Simulation summary

rhombohedral Ba2Cd2As2S (R-3m); r2SCAN+rVV10; K0: 51 GPa
Ca7Fe8BTe8O48 (P1); r2SCAN+U; theoretical energy gap: 0.16 eV
cubic Sc6Al2O (Fm-3m); r2SCAN (remark: the magnetic order is undecided); total magnetic moment per atom: 0.00 μB/atom
orthorhombic LaRu2B2 (Fddd); r2SCAN; mean atomic volume: 15.1 Å³/atom
tetragonal YPt5Al (P4/mmm), (112) facet; r2SCAN; surface energy γ: 1.66 J/m^2
trigonal CaBAsO5 (P31); DD-RSH-CAM with spin-orbit coupling; offset of the lowest direct gap above the band gap calculated with DD-RSH-CAM: 0.06 eV
orthorhombic Sc4InSe6 (Cmcm); r2SCAN; theoretical energy gap: 0.00 eV
rhombohedral RbSr2IO6 (R-3); r2SCAN; theoretical energy gap: 3.42 eV